First-principles data

With r2SCAN on r2SCAN+rVV10 geometries, we obtain for a surface Cu atom (bonded to 9 Cu, and to Cl of the adsorbate; level with the adsorbate-free surface's top heavy atom; one of 3 alike) beside reacted ZnCl2 (split into ClZn (on Cu) and Cl (on Cu)) on bare Cu(111) surface (1.14 nm⁻² coverage) (remark: other products may be lower) a ground-state q_Bader(Cu) of 0.14 e and an atoms-in-molecules (AIM) charge on Cu with the core vacancy present and its charge counted of 0.64 e.
With rev-vdW-DF2, we obtain for Al(CH3)Br* on W(110) (remark: a bond is so stretched that an adsorbate may be little more than its pieces; some starts fell apart, so it may be short-lived) a net Bader charge of the adsorbate of 0.14 e, a work function change upon adsorption at one adsorbate per 1.14 nm² of -0.38 eV and a highest harmonic wavenumber of the adsorbate of 3021 1/cm.